Ni$_3$Ge in I4/mmm, tetragonal; DFT-r2SCAN; heat of formation -0.20 eV/atom [measured: Ni3Ge (Pm-3m): formation enthalpy -117 kJ/mol, or -0.303 eV/atom]
Y$_2$Ge$_2$O$_7$ in C2/m, monoclinic; r²SCAN+rVV10; density 4.70 g cm⁻³; energy relative to competing phases 54 meV atom⁻¹; cohesive energy E$_c$ 6.22 eV/atom
Ti$_3$BeC$_3$ in P6$_3$/mmc, hexagonal; DFT-PBEsol; density 4.28 g cm⁻³; energy relative to competing phases 192 meV atom⁻¹; density of states at the Fermi level 0.37 per eV per atom
BSCl in P6$_3$mc, hexagonal; HSE06+D3; total magnetic moment per atom 0.00 μB/atom